Simulation summary

We ran RPBE//rev-vdW-DF2 on cyclo[C(CHCH2)CHCHCHCH]* on Ru(0001) (remark: the same calculation in rev-vdW-DF2 missed its lab check) and found that its formation energy relative to CH4(g) and H2(g) is 7.58 eV.

We ran CCSD(T)//ωB97X-D3(BJ) on the gas-phase electron-impact dissociative ionization Ni(N2) + e⁻ → N2⁺ + Ni + 2e⁻ (remark: not checked against measurements; some of this molecule's thresholds have a large triples correction) and found that its thermodynamic threshold (T = 0 K) is 16.48 eV.

When an O atom (bonded to 1 Al at 1.74 Å and 2 In at 2.00 to 2.14 Å; 2.2 Å into the amorphous In3GaZn2O8 from the interface) in a stack of a-Al2O3-coated a-In3GaZn2O8 is calculated with HSE06 (remark: one small model of the interface), the O IAO charge (ground state) is -0.88 e.

We ran r2SCAN on N on O's site next to Zr on Si's site in alpha-quartz SiO2 (space group P3221) (charge +1, C1 symmetry, atom: the defect's N, with 1 O, 1 Si and 1 Zr as neighbours) (remark: the structure may be metastable in r2SCAN) and found that its on-site force constant along the stiffest axis (all other atoms fixed) is 39.3 eV/Å², its middle eigenvalue of the on-site force-constant matrix with all other atoms held fixed is 24.2 eV/Å² and its smallest eigenvalue of the on-site force-constant matrix with all other atoms held fixed is 8.33 eV/Å².

When the surface reaction MoCl4(ads) + SiCl3(ads) → MoCl3(ads) + SiCl4(ads) on Si-terminated tetragonal MoSi2(112) is calculated with harmonic transition-state theory on r²SCAN+rVV10//rev-vdW-DF2 (remark: the same calculation in rev-vdW-DF2 missed its lab check on barriers; the surface itself rearranges; only an estimate, as no saddle converged), the log10 of the forward reaction rate per site in s⁻¹ at unit coverages and 200 °C is -4.7, the log10 of the forward reaction rate per site in s⁻¹ at unit coverages and 300 °C is -1.8, the log10 of the forward reaction rate per site in s⁻¹ at unit coverages and 400 °C is 0.3 and the log10 of the reverse rate constant in s⁻¹ at 300 °C, per site at unit coverages is -7.1.

When a Ga atom (bonded to 6 O; to 5 O without the defect; 2.40 Å from the defect) at interstitial H (charge -1; as a hydroxyl; nearest metals Ga at 2.4 Å, Ga at 2.4 Å, Ga at 2.8 Å, Ga at 3.2 Å and Ga at 3.4 Å) in amorphous Ga2O3 is calculated with r2SCAN (remark: such values missed their lab check; a learned potential made the glass; metals trap two of the electrons, and in HSE06 such forms are almost never as stable as charge +1; includes a lasting rearrangement of the glass), the ⁷¹Ga quadrupole coupling constant (C_Q) is -14.1 MHz and the electric field gradient asymmetry parameter is 0.38.

When the reaction Cl* + H* → HCl(g) (recombinative desorption) at facing atoms of two dimer rows (Si-Cl and Si-H) on otherwise uncovered silicon (001) surface with 2×1 periodicity (2.36 nm² cell) is calculated with r²SCAN+rVV10 (remark: a state with two lone dangling bonds may have a lower, spin-polarized form), the zero-point energy correction to the reaction energy to the separated products is -0.08 eV.

We ran PBE0-D3(BJ)/SMD//B3LYP-D4 on neutral Si–O bond hydrolysis in Si(OH)3–OSiH3 (SiO2 cluster model) in water (2 further explicit waters, in pure water, associative path) (remark: this method missed its lab check; the change with temperature is unreliable) and found that its common logarithm of the transition-state theory (TST) rate per bond per second in pure water at 80 °C is -1.9 and its common logarithm of the transition-state theory (TST) rate per bond per second in pure water at 160 °C is -1.2.

We ran r²SCAN on r²SCAN+rVV10 geometries on the reaction Si-O + NH3 → Si-NH2 + H-O of one molecule with one Si-O bond in CH2-bridged OSG (SiCOH) with CH2 at 25% of the bridging sites (modeled as Si32C16O48H32) (at one 1.62 Å bond picked for a low transition state, with the attacked Si bonded to 4 O, and the leaving O to 2 Si at an angle of 162° to the bond) (remark: barely checked against measurements; the glass is a bond-switching model; probably about 0.2 eV too low, to judge by coupled cluster on molecules) and found that its ETS (vs. free gas + empty glass) is 1.32 eV and its E_act with respect to the molecule's most favorable state next to the bond is 1.40 eV.

When substitutional Rh on the Zr site in monoclinic ZrO2 (net spin 1 μB at charge -2 and 0 μB at charge -3) is calculated with HISS (remark: one charge is never the lowest (negative U); the host also self-traps holes; such values missed their lab check), the vertical luminescence energy for valence-band hole capture, initial defect charge -3 is 3.87 eV and the vertical photoionization energy for hole emission from charge state -2 is 5.80 eV.

When a surface Al atom (bonded to 5 O, and to Br of the adsorbate; 2.0 Å below the adsorbate-free surface's top heavy atom) beside intact adsorbed HfBr4 on a-Al2O3 (7.2 OH/nm²) (coverage 0.90 per nm²) is calculated with HSE06 ΔSCF on r²SCAN+rVV10 geometries (remark: its lab check passed, but had no case like this; one small patch, and a learned potential made the glass; the surface is metastable, as it has a lower form; a bond of the surface opens), the ΔEB(Al 2p3/2) relative to the substrate line is 0.53 eV.

We ran PBE0-D3(BJ)//ωB97X-D3(BJ) on the bimolecular gas-phase abstraction step H + SiH3Cl → SiH3 + HCl and found that its ΔHr(T = 298 K) is 24.1 kJ/mol.